LaScNi2Ga2 in P-3m1 by MACE-MPA-0 (machine-learned potential) => elastic modulus C$_{44}$ 23.34 GPa, Poisson's ratio (Voigt–Reuss–Hill average) 0.308
hexagonal intermetallic Ni$_3$In$_2$Au in P6/mmm by MACE-MPA-0 (machine-learned potential) => elastic modulus C$_{44}$ 35.38 GPa, Poisson's ratio (Voigt–Reuss–Hill average) 0.330, polycrystalline longitudinal elastic wave velocity v$_l$ 4.007 km/s, transverse sound velocity v$_t$ of the polycrystalline aggregate 2.020 km/s, elastic-constant Debye temperature T$_D$ 261.1 K
rhombohedral ordered ZnS$_{0.4}$Te$_{0.6}$ in R3m by PET-OMat-S (machine-learned potential) => elastic modulus C$_{44}$ 20.20 GPa, Poisson's ratio (Voigt–Reuss–Hill average) 0.294, polycrystalline longitudinal elastic wave velocity v$_l$ 4.023 km/s, transverse sound velocity v$_t$ of the polycrystalline aggregate 2.172 km/s, elastic-constant Debye temperature T$_D$ 244.4 K
rhombohedral TlSrSCl in R3m by PET-OMat-S (machine-learned potential) => elastic modulus C$_{44}$ 4.77 GPa, Poisson's ratio (Voigt–Reuss–Hill average) 0.267, polycrystalline longitudinal elastic wave velocity v$_l$ 2.352 km/s, transverse sound velocity v$_t$ of the polycrystalline aggregate 1.325 km/s, elastic-constant Debye temperature T$_D$ 137.6 K
rhombohedral Al$_4$BAs$_3$Bi$_2$ in R3m by PET-OMat-S (machine-learned potential) => elastic modulus C$_{44}$ 24.90 GPa, Poisson's ratio (Voigt–Reuss–Hill average) 0.311, polycrystalline longitudinal elastic wave velocity v$_l$ 4.109 km/s, transverse sound velocity v$_t$ of the polycrystalline aggregate 2.154 km/s, elastic-constant Debye temperature T$_D$ 244.5 K
cubic intermetallic W$_2$MoRu in Fm-3m by vdW-DF-C09 => elastic modulus C$_{44}$ 123.2 GPa, Poisson's ratio (Voigt–Reuss–Hill average) 0.355, polycrystalline longitudinal elastic wave velocity v$_l$ 5.353 km/s, transverse sound velocity v$_t$ of the polycrystalline aggregate 2.540 km/s, elastic-constant Debye temperature T$_D$ 343.3 K
hexagonal intermetallic Cd$_2$Al in P-62m by GGA-PBEsol => elastic modulus C$_{44}$ 4.52 GPa, Poisson's ratio (Voigt–Reuss–Hill average) 0.465, polycrystalline longitudinal elastic wave velocity v$_l$ 3.050 km/s, transverse sound velocity v$_t$ of the polycrystalline aggregate 0.780 km/s, elastic-constant Debye temperature T$_D$ 97.30 K
trigonal TiTaNbC$_3$ (titanium tantalum niobium carbide) in P-3m1 by PET-OMat-S (machine-learned potential) => elastic modulus C$_{44}$ 196.4 GPa, Poisson's ratio (Voigt–Reuss–Hill average) 0.238, polycrystalline longitudinal elastic wave velocity v$_l$ 7.556 km/s, transverse sound velocity v$_t$ of the polycrystalline aggregate 4.433 km/s, elastic-constant Debye temperature T$_D$ 658.5 K
trigonal SrAg$_2$SeTe in P3m1 by PET-OMAD-S (machine-learned potential) => elastic modulus C$_{44}$ 3.34 GPa, Poisson's ratio (Voigt–Reuss–Hill average) 0.406
tetragonal In$_7$NP$_6$ in I-4m2 by PET-OMAD-S (machine-learned potential) => elastic modulus C$_{44}$ 42.57 GPa, Poisson's ratio (Voigt–Reuss–Hill average) 0.303, Vickers hardness (empirical model) 4.908 GPa, polycrystalline longitudinal elastic wave velocity v$_l$ 4.787 km/s, transverse sound velocity v$_t$ of the polycrystalline aggregate 2.545 km/s, elastic-constant Debye temperature T$_D$ 294.7 K
trigonal ordered MgSe$_{0.125}$Te$_{0.875}$ in P3m1 by PET-OMat-S (machine-learned potential) => elastic modulus C$_{44}$ 10.95 GPa, Poisson's ratio (Voigt–Reuss–Hill average) 0.343, polycrystalline longitudinal elastic wave velocity v$_l$ 3.772 km/s, transverse sound velocity v$_t$ of the polycrystalline aggregate 1.845 km/s, elastic-constant Debye temperature T$_D$ 191.4 K
cubic Ba$_2$GaSbO$_6$ in Fm-3m by DFT-LDA => elastic modulus C$_{44}$ 123.9 GPa, Poisson's ratio (Voigt–Reuss–Hill average) 0.241, polycrystalline longitudinal elastic wave velocity v$_l$ 6.582 km/s, transverse sound velocity v$_t$ of the polycrystalline aggregate 3.845 km/s, elastic-constant Debye temperature T$_D$ 544.1 K
hexagonal intermetallic SrRuZn in P-6m2 by PET-OMat-S (machine-learned potential) => elastic modulus C$_{44}$ 24.96 GPa, Poisson's ratio (Voigt–Reuss–Hill average) 0.332, polycrystalline longitudinal elastic wave velocity v$_l$ 3.781 km/s, transverse sound velocity v$_t$ of the polycrystalline aggregate 1.898 km/s, elastic-constant Debye temperature T$_D$ 221.1 K
rhombohedral PbGe$_4$ (lead germanide) in R3m by PET-OMat-S (machine-learned potential) => elastic modulus C$_{44}$ 22.75 GPa, Poisson's ratio (Voigt–Reuss–Hill average) 0.270, polycrystalline longitudinal elastic wave velocity v$_l$ 3.621 km/s, transverse sound velocity v$_t$ of the polycrystalline aggregate 2.032 km/s, elastic-constant Debye temperature T$_D$ 222.6 K
rhombohedral ordered Hg$_{0.6}$Zn$_{0.4}$Se in R3m by Stillinger-Weber (force field) => elastic modulus C$_{44}$ 17.63 GPa, Poisson's ratio (Voigt–Reuss–Hill average) 0.332, polycrystalline longitudinal elastic wave velocity v$_l$ 3.463 km/s, transverse sound velocity v$_t$ of the polycrystalline aggregate 1.739 km/s, elastic-constant Debye temperature T$_D$ 196.4 K
cubic NaLiSe (sodium lithium selenide) in F-43m by GGA-PBEsol => elastic modulus C$_{44}$ 9.84 GPa, Poisson's ratio (Voigt–Reuss–Hill average) 0.310, polycrystalline longitudinal elastic wave velocity v$_l$ 4.116 km/s, transverse sound velocity v$_t$ of the polycrystalline aggregate 2.161 km/s, elastic-constant Debye temperature T$_D$ 256.3 K
tetragonal AgZn$_2$InS$_4$ (silver zinc indium sulfide) in I-42m by SevenNet-0 (machine-learned potential) => elastic modulus C$_{44}$ 27.90 GPa, Poisson's ratio (Voigt–Reuss–Hill average) 0.346, polycrystalline longitudinal elastic wave velocity v$_l$ 4.439 km/s, transverse sound velocity v$_t$ of the polycrystalline aggregate 2.156 km/s, elastic-constant Debye temperature T$_D$ 255.0 K
Ag2Pt5Cu in I4/mmm by PET-OMAD-S (machine-learned potential) => elastic modulus C$_{44}$ 81.53 GPa, Poisson's ratio (Voigt–Reuss–Hill average) 0.357, polycrystalline longitudinal elastic wave velocity v$_l$ 4.112 km/s, transverse sound velocity v$_t$ of the polycrystalline aggregate 1.938 km/s, elastic-constant Debye temperature T$_D$ 263.9 K
hexagonal intermetallic TiPtIn in P6$_3$/mmc by PET-OMat-S (machine-learned potential) => elastic modulus C$_{44}$ 23.40 GPa, Poisson's ratio (Voigt–Reuss–Hill average) 0.374
tetragonal La$_3$MgN (lanthanum magnesium nitride) in P4/mmm by PET-OMat-S (machine-learned potential) => elastic modulus C$_{44}$ 30.63 GPa, Poisson's ratio (Voigt–Reuss–Hill average) 0.224, polycrystalline longitudinal elastic wave velocity v$_l$ 3.286 km/s, transverse sound velocity v$_t$ of the polycrystalline aggregate 1.959 km/s, elastic-constant Debye temperature T$_D$ 215.2 K
tetragonal ordered AgIn$_{0.5}$Ga$_{0.5}$Se$_2$ in I-42m by PET-OMat-S (machine-learned potential) => elastic modulus C$_{44}$ 22.40 GPa, Poisson's ratio (Voigt–Reuss–Hill average) 0.348, polycrystalline longitudinal elastic wave velocity v$_l$ 3.562 km/s, transverse sound velocity v$_t$ of the polycrystalline aggregate 1.720 km/s, elastic-constant Debye temperature T$_D$ 191.1 K
hexagonal Zr$_3$PtAl$_3$Ge$_2$ (zirconium platinum aluminum germanide) in P-62m by PET-OMat-S (machine-learned potential) => elastic modulus C$_{44}$ 68.86 GPa, Poisson's ratio (Voigt–Reuss–Hill average) 0.378, polycrystalline longitudinal elastic wave velocity v$_l$ 4.722 km/s, transverse sound velocity v$_t$ of the polycrystalline aggregate 2.093 km/s, elastic-constant Debye temperature T$_D$ 269.5 K
PdGaO2 in R-3m by SevenNet-0 (machine-learned potential) => elastic modulus C$_{44}$ 39.35 GPa, Poisson's ratio (Voigt–Reuss–Hill average) 0.338, polycrystalline longitudinal elastic wave velocity v$_l$ 5.849 km/s, transverse sound velocity v$_t$ of the polycrystalline aggregate 2.894 km/s, elastic-constant Debye temperature T$_D$ 426.0 K
BaSrS2O8 in P-3m1 by MACE-MPA-0 (machine-learned potential) => elastic modulus C$_{44}$ 26.75 GPa, Poisson's ratio (Voigt–Reuss–Hill average) 0.318, polycrystalline longitudinal elastic wave velocity v$_l$ 4.817 km/s, transverse sound velocity v$_t$ of the polycrystalline aggregate 2.486 km/s, elastic-constant Debye temperature T$_D$ 318.1 K